Simulation summary

Calculations on palladium diffusion via vacancies in cubic Al₃Sc (space group Pm3̄m) (on Al's site, paired with a vacancy of Al, rich limits set by the pure elements or spontaneous vacancies, ignoring other compounds) with RPBE on r2SCAN geometries (remark: the same calculation in r2SCAN missed its lab check; diffusion in real samples may be far faster) yield an activation energy of diffusion with equilibrium vacancies (Al-rich) of 2.60 eV and an activation energy of diffusion with equilibrium vacancies (Sc-rich) of 2.01 eV.